Simulation summary

| Formula | Symmetry | Functional | Directional harmonic mean hole mass ⟨1/mh*⟩⁻¹ [m_e] |
|---|---|---|---|
| Pb2SSe | Amm2 | optB88-vdW | 0.284 |